RPBE ΔSCF on r²SCAN+rVV10 geometries run on clean Ir(111), surface Ir atom (bonded to H and 9 Ir; level with the adsorbate-free surface's top heavy atom; one of 4 alike) beside reacted H2S (split into S (on Ir) and 2 × H (on Ir)), areal coverage of 0.98 per square nanometer (remark: other products may be lower) finished: Ir 4f7/2 core-level binding energy (CLBE, Fermi-level reference, aligned to one measured peak) = 60.36 eV, Ir 4f7/2 relative binding energy (substrate line set to zero) = -0.45 eV